Calculated properties

| Compound | Symmetry | System | Theory | Remark | Result |
|---|---|---|---|---|---|
| gallium mononitride (GaN) | P6$_{3}$mc, #186 | wurtzite, equibiaxial tensile strain in the (0001) plane, out-of-plane stress relaxed | PBEsol | - | average in-plane true stress at 0.8% biaxial strain 3.33 GPa; average in-plane true stress at 2% biaxial strain 7.89 GPa; average in-plane true stress at 4% biaxial strain 14.6 GPa; average in-plane true stress at 6% biaxial strain 20.0 GPa; average in-plane true stress at 8% biaxial strain 24.2 GPa; average in-plane true stress at 10% biaxial strain 27.5 GPa |
| Si$_{3}$N$_{4}$ (amorphous, 4.3 NH$_{2}$ + 4.3 NH per nm²) | - | N atom (in C6H18HfN3; bonded to 2 C and Hf, and to Si of the surface) of the adsorbed product of the step N-H* + Hf(NMe2)4 → N-Hf(NMe2)3* + HNMe2, adsorbed at an areal density of 0.86/nm² | HSE06 ΔSCF on r2SCAN+rVV10 geometries | not checked against measurements; one small patch, and a learned potential made the glass; the surface is metastable, as it has a lower form; the product may have lower forms | N 1s ΔBE (ref.: N bound to 2 C and 1 Hf in gaseous Hf[N(CH3)2]4) -0.33 eV |
| HfO$_{2}$, polar orthorhombic phase (Pca21) | - | stress-free, uniform polarization reversal with oxygen crossing the cation planes, through Pbcm | r2SCAN+rVV10 | - | V‡ per cation site 32.26 Å³; computed E$_{g}$ (at the transition state) 4.94 eV |
| the reaction SiH2F* → SiHF* + H* on Ni/Si-terminated NiSi(111) | - | - | rev-vdW-DF2 | - | stretched Si-H bond length in the TS geometry (bond breaking) 2.13 Å; TS imaginary mode frequency with a frozen slab (absolute value) 669 cm⁻¹; q$_{Bader}$(ads) at the TS -0.02 e; zero-point energy contribution to the forward activation barrier -0.07 eV |
| wurtzite AlN with 25% In on the cation sublattice | - | σ = 0, monodomain, single SQS configuration, Al$_{36}$In$_{12}$N$_{48}$ | PBEsol | the same calculation in r2SCAN+rVV10 missed its lab check | d33 5.9 pm/V; d31 -2.7 pm/V; d15 -4.4 pm/V; effective d33,f of a film clamped by its substrate, along c 4.20 pm/V |
| bare W(110) | - | reaction Mo(CO)6 → Mo(CO)5* + CO* at a full inhibitor layer of bis(dimethylamino)dimethylsilane (bound by SiMe2(NMe2)2 → SiC4H12N* + C2H6N*; 1.3 per nm²), less one molecule per cell,, 1.48 nm² cell | optB88-vdW//r2SCAN+rVV10 | not checked against measurements | ΔE$_{rxn}$ (separated reactants → adsorbed products) -4.73 eV |
| gas-phase dissociation TiMeF2 → TiF2 + CH3 | - | - | r2SCAN-D4//ωB97X-D3(BJ) | not checked against measurements | 0 K bond dissociation energy 2.69 eV |
| non-crystalline In-Zn oxide of metal composition In:Zn = 1:2 | - | In atom (bonded to 6 O; 3.75 Å from the defect) at an O vacancy holding one H (charge -1; as H on metal; the missing O was bonded to 4 In; nearest metals In at 1.9 Å, In at 2.2 Å, In at 2.3 Å, In at 2.7 Å and Zn at 2.9 Å) | LAK on r2SCAN geometries | such values missed their lab check, which had only other elements; a learned potential made the glass; it may ionize in a larger cell; metals trap two of the electrons, and in HSE06 such forms are almost never as stable as charge +1 | quadrupole coupling constant C_Q of ¹¹⁵In -89 MHz |
| nitrided SiO$_{2}$/Si(001) | - | Si atom (bonded to 1 O at 1.64 Å, 2 N at 1.76 to 1.82 Å and 1 Si at 2.44 Å; 1.3 Å into the amorphous SiO2 from the interface) in a stack | HSE06 ΔSCF | atoms' shifts narrowly missed their lab check; one small model of the interface; the frozen core made Si's shifts 12% too large in test molecules; includes this model's interface dipole | E$_{B}$ − ⟨E$_{B}$⟩ for Si 2p (average taken inside the Si layer) 2.75 eV |
| InGaZnO$_{4}$ in the amorphous phase | - | Zn atom (bonded to 5 O; 3.92 Å from the defect) at interstitial H (charge -1; as H on metal; nearest metals Zn at 1.8 Å, Ga at 1.8 Å, In at 2.1 Å, In at 2.7 Å and Zn at 3.1 Å) | r2SCAN | such values missed their lab check; a learned potential made the glass; usually not the lowest form at this charge | C_Q (e²qQ/h) of ⁶⁷Zn 28.9 MHz; asymmetry parameter η of the electric field gradient tensor 0.20 |
| L12 scandium trialuminide | - | Zn$_{\mathrm{Al}}$ defect | RPBE | not checked against measurements | relaxation volume ΔV$_{rel}$ -0.7 Å³; min. slope of formation energy vs. (001) in-plane biaxial tensile strain across orientational variants of the defect 2 meV/%; max. slope of formation energy vs. (001) in-plane biaxial tensile strain across orientational variants of the defect 8 meV/%; strain sensitivity of the defect formation energy under [100] uniaxial tensile stress, signed minimum over orientations 1 meV/%; strain sensitivity of the defect formation energy under [100] uniaxial tensile stress, signed maximum over orientations 5 meV/% |
| Σ25 (534)[11-2] symmetric tilt grain boundary in bcc Nb | - | - | r2SCAN | this method missed its lab check; may depend on the cell's size | grain boundary energy 1.029 J/m2; excess volume divided by interface area, δV 0.11 Å |
| vacancy-compensated Dy-doped Pca2₁ HfO$_{2}$, Dy on 6.25% of cation sites and vacancies on 1.56% of O sites | - | cell relaxed to zero stress, single Hf$_{30}$Dy$_{2}$O$_{63}$ SQS, all units switched together through Pbcm, oxygen penetrating the cation planes | r2SCAN | not checked against measurements | ferroelectric switching barrier 174.3 meV per formula unit; energy of the switched state referenced to the as-built state, dopants staying on the same sites 3.4 meV per formula unit; P$_{s}$ = ΔP/2 along the c axis 68.3 μC cm⁻² |
| gas-phase conversion of GeCl$_{4}$ to GeCl$_{3}$I via protonolysis by HI with release of HCl | - | - | PW6B95-D3(BJ)//ωB97X-D3(BJ) | - | reaction enthalpy ΔH$_{r}$ (298 K) -10.4 kJ mol⁻¹ |
| a-SiO$_{2}$ (4.1 OH/nm²) | - | reaction C3H9OSi* + H* → C3H10OSi at a full inhibitor layer of (dimethylamino)trimethylsilane (bound by SiMe3(NMe2) + H* → SiC3H9* + C2H7N; 2.8 per nm²), cell footprint 1.45 nm² | ωB97M-V//r2SCAN+rVV10 | r2SCAN+rVV10 missed its lab check on layers' densities and losses; a lower path may exist; an unconfirmed saddle; one patch of a glass that a learned potential made; the slab has a lower form | activation barrier 1.52 eV |
| Ta(NtBu)(NEt2)3 adsorbed on Si(100)-(2×1), with one Cl on each dimer atom | - | 0.42 intact molecules per nm² | r2SCAN+rVV10 | the gap nearly closes, so it's sensitive to the cell and method | shortest nonbonded H···Cl distance between adsorbate H and surface Cl 2.76 Å; largest Ta-N bond length change upon adsorption 0.010 Å |
| Ga$_{2}$O$_{3}$ in the amorphous phase | - | O atom (bonded to 2 Ga; to 3 Ga without the defect; 1.43 Å from the defect) at interstitial H (charge -1; as a hydroxyl; nearest metals Ga at 2.5 Å, Ga at 2.6 Å, Ga at 2.6 Å, Ga at 2.7 Å and Ga at 3.0 Å) | HSE06 on r2SCAN geometries | such values missed their lab check; a learned potential made the glass; metals trap two of the electrons, and in HSE06 such forms are almost never as stable as charge +1 | ¹⁷O quadrupolar coupling constant C_Q -5.81 MHz |
| zinc-blende aluminum monophosphide | - | Fe$_{\mathrm{Al}}$ defect | DD-RSH-CAM | this method missed its lab check on levels | ZPL position for hole capture by a center of charge -1 1.35 eV; Franck-Condon shift d$_{FC}$ for capture of a hole by a center of charge -1 0.20 eV; average phonon energy for hole capture in charge state -1 51 meV; lower bound on the HR factor for hole capture at charge -1 3.9; classical hole capture barrier (q = -1) 1.68 eV; vertical emission energy for radiative hole capture by the -1 state 1.15 eV |
| single Ru atom on unsupported monolayer hexagonal BN with one B vacancy at 4% equibiaxial tensile strain | - | - | HSE06+rVV10 on r2SCAN+rVV10 geometries | the same calculation in r2SCAN+rVV10 missed its lab check | E$_{sheet}$ + E$_{free}$ atom − E$_{sheet}$+atom at the most stable site 8.86 eV; transition-state energy relative to the isolated atom, for passage through the sheet -7.75 eV; energy of the most strongly bound site measured from the adatom state on the pristine sheet -7.70 eV; energy relative to an adatom on the pristine sheet at the transition state for passing through -6.58 eV |
| amorphous indium gallium zinc oxide with an atomic ratio of In:Ga:Zn = 2:1:1 | - | O atom (bonded to 1 In, 1 Ga and 1 Zn; 2.89 Å from the defect) at an O vacancy holding one H (charge -1; as H on metal; the missing O was bonded to 4 In; nearest metals In at 1.9 Å, In at 2.4 Å, In at 2.7 Å, In at 2.9 Å and In at 3.5 Å) | r2SCAN | such values missed their lab check; a learned potential made the glass; it may ionize in a larger cell; metals trap two of the electrons, and in HSE06 such forms are almost never as stable as charge +1 | ¹⁷O quadrupolar coupling constant C_Q 2.45 MHz; asymmetry parameter η of the electric field gradient tensor 0.45 |
| one Au atom on a perfect GaSe monolayer without a substrate | - | - | RPBE on r2SCAN+rVV10 geometries | the same calculation in r2SCAN+rVV10 missed its lab check; may not be converged | transition-state energy relative to the isolated atom, for passage through the sheet 0.85 eV |
| gas-phase dissociation ZnMeF⁺ → ZnMe⁺ + F | - | - | ωB97M-V//ωB97X-D3(BJ) | not checked against measurements | energy of dissociation at 0 K 2.09 eV |
| a 3-atom Re cluster on monolayer WSe2 | - | lowest form found, unreacted with the surface | rev-vdW-DF2 | the same calculation in r2SCAN+rVV10 missed its lab check; rests on an intact structure that is metastable against reacting with the surface | energy released per atom when isolated adatoms aggregate into the cluster (positive if exothermic) 2.74 eV; binding energy of one atom to the rest of the adsorbed cluster, relative to an isolated adatom (positive if bound) 4.12 eV; ΔE per atom relative to bulk metal 4.40 eV; mean adsorption energy per atom relative to free atoms (positive = exothermic) 3.68 eV |
| monoclinic P21/c ZrO$_{2}$ with 6.25% cation-site Y doping and 1.56% of O sites vacant for charge compensation | - | polar-phase (001) in-plane lattice, ε$_{∥}$ = 0%, this phase in its lowest-energy epitaxial orientation, single quasirandom Zr$_{30}$Y$_{2}$O$_{63}$ supercell | r2SCAN+rVV10 | - | mean Bader charge on Y atoms 2.24 e; mean Bader charge on Zr atoms 2.68 e; mean Bader charge on O atoms -1.34 e |